Computed values

According to DFT-PBE, MgZnF4 (space group Cmmm) (+3% shear strain between [010] and [001]) has a strain energy per atom of 1.376 meV/atom and a tangential stress of 1.249 GPa.
At the SevenNet-l3i5 (machine-learned potential) level, B20 FeSi (+1.6% biaxial strain parallel to (001), zero out-of-plane strain) shows a strain energy per atom of 6.673 meV/atom and a mean biaxial stress (tension positive) of 5.888 GPa.
At the DFT-r2SCAN level, ScTlSe2 (space group R-3m) (uniaxial [0001] strain of -3.6%, laterally clamped) shows a strain energy per atom of 10.12 meV/atom and a longitudinal stress in uniaxial tension (+) or compression (−) of -3.436 GPa.
At the PBE+D3(BJ) level, HfSSe (space group P3m1) (shear strain of +4.5% between the [1-100] and [0001] directions) shows a strain energy per atom of 2.153 meV/atom and a tangential stress of 0.691 GPa.
At the DFT-PBE level, Na2PtO2 (space group Immm) (+1.5% uniaxial deformation along [001]) shows a strain energy per atom of 0.828 meV/atom and a longitudinal stress in uniaxial tension (+) or compression (−) of 1.390 GPa.
At the SevenNet-l3i5 (machine-learned potential) level, ordered Ge0.2Sn0.8 (space group R-3m) (+1.2% uniaxial deformation along [010]) shows a strain energy per atom of 0.369 meV/atom and a longitudinal stress in uniaxial tension (+) or compression (−) of 0.298 GPa.
At the PET-OMAD-S (machine-learned potential) level, Ta5N6 (space group P6_3/mcm) (-0.5% uniaxial deformation along [11-20]) shows a strain energy per atom of 0.345 meV/atom and a longitudinal stress in uniaxial tension (+) or compression (−) of -2.027 GPa.
At the DFT-r2SCAN level, RbAu (space group Pm-3m) (-4.5% biaxial strain in the (001) plane, other dimensions held) shows a strain energy per atom of 18.24 meV/atom and a mean biaxial stress (tension positive) of -2.007 GPa.
At the DFT-PBEsol level, In2AlGaO6 (space group Cm) (under biaxial strain of +1.6% in the (001) plane) shows a strain energy per atom of 1.967 meV/atom and a mean biaxial stress (tension positive) of 1.976 GPa.
At the DFT-PBE level, a 2D slab of GaS (uniaxial strain of +6% in the sheet plane, transverse to the shortest primitive vector) shows a strain energy per atom of 22.15 meV/atom and an in-plane uniaxial stress (+ tensile, − compressive) of 4.102 N/m.
At the PET-OMAD-S (machine-learned potential) level, Ti (space group P6/mmm) (-0.5% uniaxial strain along [11-20]) shows a strain energy per atom of 0.244 meV/atom and a longitudinal stress in uniaxial tension (+) or compression (−) of -0.875 GPa.
According to DFT-PBEsol, HgZnSeTe (space group P3m1) (-1.5% biaxial strain in the (11-20) plane) has a strain energy per atom of 3.291 meV/atom and a mean biaxial stress (tension positive) of -1.190 GPa.
According to DFT-PBE, ordered NiSi0.25Ge0.75 (space group Pm) (under biaxial strain of +1% in the (001) plane) (remark: doubtful) has a strain energy per atom of 1.965 meV/atom.
According to revPBE+D3(BJ), zinc-blende HgTe (+1.6% uniaxial deformation along [001]) has a strain energy per atom of 0.427 meV/atom and a longitudinal stress in uniaxial tension (+) or compression (−) of 0.253 GPa.
According to DFT-PBE, LaLuO3 (space group P3m1) (+4.5% shear strain between [0001] and [1-100]) has a strain energy per atom of 5.396 meV/atom and a tangential stress of 2.533 GPa.
At the DFT-PBE level, SiO2 (space group Pna21) (-1.5% uniaxial strain along [001]) shows a strain energy per atom of 0.960 meV/atom and a longitudinal stress in uniaxial tension (+) or compression (−) of -0.984 GPa.